- hexagonal diamond Si (space group P63/mmc), +0.75% shear strain between [11-20] and [0001]: GFN1-xTB (tight binding) direction-averaged hole mass mh (harmonic mean) 0.379 m_e, E_strained − E_unstrained 0.135 meV/atom, tangential stress 0.260 GPa; vs experiment: unstrained Si (phase not stated): hole mass 0.16 m_e (smallest effective mass)
- Mg3CdZn2S6 (space group #8): HSE heat of formation -1.20 eV per atom
- Cs2UO4 (cesium uranate) (space group #139), (001) in-plane biaxial strain of +1.5%: r²SCAN minimum optical phonon frequency ω_min at the Γ point (imaginary modes negative) 65.82 cm⁻¹, mean high-frequency relative permittivity 3.777, static refractive index n(0) averaged over directions 1.943, birefringence (ne − no) -0.221
- Ru4CuAl5 (space group #123), uniaxial [100] strain of -3%: AM05 mean density of states in a window of roughly ±0.2 eV centred on EF 0.594 states/eV per atom
- V6NiPd (space group #200): RPA@r²SCAN heat of formation -0.15 eV per atom
- Pd4Cd3Al (space group #139): r²SCAN cell volume per atom 16.3 Å3/atom
- Mg2AsN3 (space group #36), under +3.38% shear between [100] and [001]: DD-r²SCANH computed band-gap energy 4.92 eV
- Fe3PdNi12 (space group P4/mmm): r²SCAN cell volume per atom 11.1 Å3/atom
- BaCaPd2Si2 (space group #99), same cell size and shape as BaCaNi2Si2: r²SCAN ⟨dNN⟩ 2.671 Å, average distance from the Pd site to its 4 nearest neighbors 2.432 Å
- Pb4SnS5 (space group R-3m): PET-MAD-S 1.6 (machine-learned potential) cell volume per atom 26.4 Å3/atom
- Cs5AuO2Se (space group #123): GGA-PBEsol minimum optical phonon frequency ω_min at the Γ point (imaginary modes negative) 23.24 cm⁻¹, strong-absorption onset (α = 10 μm⁻¹) 2.558 eV, 589 nm reflectivity 15.60 %, n at 589 nm 2.304, extinction coefficient k at 589 nm 0.052, n at 193 nm 1.525
- ZnSiO3 (zinc metasilicate) (space group #72), [001] axis strained by +2%, remaining dimensions unchanged: r²SCAN (remark: without LO-TO splitting) ω_max(Γ) 1070 cm⁻¹
- SrCuTeO6 (space group #163), (0001) in-plane biaxial strain of +2.4%: PET-OMat-S (machine-learned potential) cell volume per atom 14.4 Å3/atom
- Pd4HgO8 (space group #166): GGA-PBEsol cell volume per atom 14.5 Å3/atom
- Al5B2P2As5 (space group #160): GGA-PBEsol heat of formation -0.17 eV per atom
- SrRhPdO6 (space group #149): vdW-DF-cx net magnetization 0.00 Bohr magnetons per atom